First-principles data

transition-state theory on r²SCAN+rVV10 gives the reaction RuCpEt(CO)2 → C9H9O2Ru* + H* (by C-H scission; RuCpEt(CO)2 = dicarbonyl(cyclopentadienyl)(ethyl)ruthenium) at a full inhibitor layer of (dimethylamino)trimethylsilane (bound by SiMe3(NMe2) → SiC5H14N* + ½ H2; 1.9 per nm²) on Ru (0001), bare (supercell area 1.57 nm², p_gas = 10 Pa) (remark: not checked against measurements; an unconfirmed saddle; the inhibitors move aside, over an unknown barrier; with estimated vibrations) a log10 of the prefactor of the reaction from the adsorbed state in s⁻¹ (250 °C) of 11.0 and a log10 of the rate constant of the reaction from the adsorbed state in s⁻¹ (250 °C) of 4.8. transition-state theory on r²SCAN+rVV10 predicts that the reaction EtSH → C2H5S* + H* (by C-H scission; EtSH = ethanethiol) on W (110), bare (supercell area 1.13 nm², p_gas = 10 Pa) (remark: this method missed its lab check on sticking probabilities; with estimated vibrations) has a log10 of the prefactor of the reaction from the adsorbed state in s⁻¹ (250 °C) of 13.4 and a log10 of the rate constant of the reaction from the adsorbed state in s⁻¹ (250 °C) of 7.3. transition-state theory on r²SCAN+rVV10 predicts that the reaction Mo(NtBu)2(NMe2)2 → Mo(NtBu)2(NMe2)* + NMe2* (Mo(NtBu)2(NMe2)2 = bis(tert-butylimido)bis(dimethylamido)molybdenum) at a full inhibitor layer of bis(dimethylamino)dimethylsilane (bound by SiMe2(NMe2)2 → SiC6H17N2* + ½ H2; 2.0 per nm²) on bare Mo(110) (1.54 nm² cell, gas at 10 Pa) (remark: not checked against measurements; a higher saddle may lie on the way; an unconfirmed saddle; the inhibitors move aside, over an unknown barrier; with estimated vibrations) has a log10 of the prefactor of the reaction from the adsorbed state in s⁻¹ (250 °C) of 8.5 and a log10 of the rate constant of the reaction from the adsorbed state in s⁻¹ (250 °C) of -23.1. transition-state theory on r²SCAN+rVV10 predicts that the reaction O-H* + AlMe2(OiPr) → O-AlMe(OiPr)* + CH4 (AlMe2(OiPr) = isopropoxodimethylaluminium) at a full inhibitor layer of bis(dimethylamino)dimethylsilane (bound by SiMe2(NMe2)2 + H* → SiC4H12N* + C2H7N; 2.1 per nm²), less one molecule per cell, on amorphous SiO2 with 4.1×10¹⁴ OH/cm² (supercell area 1.45 nm², p_gas = 10 Pa) (remark: not checked against measurements; one patch of a glass that a learned potential made; the reference layer relaxed to a lower form; the slab has a lower form; with estimated vibrations) has a log10 of the prefactor of the reaction from the adsorbed state in s⁻¹ (250 °C) of 10.9 and a log10 of the rate constant of the reaction from the adsorbed state in s⁻¹ (250 °C) of 0.7.